Computed values

Compound & Space group & Case & Method & Result \\
\hline
Sc₂CoAs & Amm2 & ε_biax = +1.2% in the (010) plane & DFT (r2SCAN) & density of states N(E) averaged over approximately EF ± 0.2 eV 0.574 states/eV per atom; average band velocity magnitude at EF 1.962 10⁵ m/s; strain energy per atom 2.307 meV per atom; mean in-plane normal stress in the tension-positive convention 2.106 GPa \\
W₂CoAg & Pmm2 & - & DFT (r2SCAN) & density of states N(E) averaged over approximately EF ± 0.2 eV 0.778 states/eV per atom; average band velocity magnitude at EF 3.366 10⁵ m/s \\
Lu6Ga2N & Fm-3m & - & vdW-DF-cx & density of states N(E) averaged over approximately EF ± 0.2 eV 0.789 states/eV per atom \\
TbTe & Fm3̄m & ε_biax = +2% in the (110) plane & LDA (VWN) & density of states N(E) averaged over approximately EF ± 0.2 eV 7.679 states/eV per atom; average band velocity magnitude at EF 0.448 10⁵ m/s; spin polarisation of the electronic states near the Fermi level -94.53 %; highest spin magnetic moment among all atomic sites 5.590 μB \\
FePt₅ & P4/mmm & - & r²SCAN+SOC & density of states N(E) averaged over approximately EF ± 0.2 eV 1.096 states/eV per atom; highest spin magnetic moment among all atomic sites 3.297 μB; magnitude of the largest atomic orbital magnetic moment 0.052 μB \\
FeIr₃Ga₂ & P4/mmm & ε_biax = +1% in the (110) plane & DFT (PBEsol) & density of states N(E) averaged over approximately EF ± 0.2 eV 0.497 states/eV per atom; spin polarisation of the electronic states near the Fermi level -49.57 %; highest spin magnetic moment among all atomic sites 3.027 μB; strain energy per atom 3.151 meV per atom; mean in-plane normal stress in the tension-positive convention 3.802 GPa \\
HfNbF₆ & Fm3̄m & ε_biax = -1% in the (111) plane & DFT (r2SCAN) & density of states N(E) averaged over approximately EF ± 0.2 eV 1.347 states/eV per atom; strain energy per atom -0.199 meV per atom; mean in-plane normal stress in the tension-positive convention 0.165 GPa \\
U₂Nb & P6/mmm & - & rMS-RPBEl & density of states N(E) averaged over approximately EF ± 0.2 eV 1.477 states/eV per atom; average band velocity magnitude at EF 2.396 10⁵ m/s \\
GeSnC & I4̄m2 & - & DFT (PBEsol) & density of states N(E) averaged over approximately EF ± 0.2 eV 0.317 states/eV per atom \\
Nb₈Ru & I4/mmm & uniaxial strain ∥ [100]: -0.5% & DFT (r2SCAN) & density of states N(E) averaged over approximately EF ± 0.2 eV 0.949 states/eV per atom; strain energy per atom 0.280 meV per atom; σ_uniaxial (tensile > 0) -0.927 GPa \\
Sc₃ZrPd₂ & P4/mmm & - & hybrid DFT (HSE06) & density of states N(E) averaged over approximately EF ± 0.2 eV 0.735 states/eV per atom \\
TiMo & Pmmn & - & hybrid DFT (HSE06) & density of states N(E) averaged over approximately EF ± 0.2 eV 0.664 states/eV per atom; VRH shear modulus G 80.47 GPa; Hill-averaged Young's modulus 211.1 GPa; Poisson's ratio from the Hill-averaged bulk and shear moduli 0.312; longitudinal wave speed cL in a polycrystal 6.267 km/s; speed of sound (shear waves, polycrystal) 3.278 km/s \\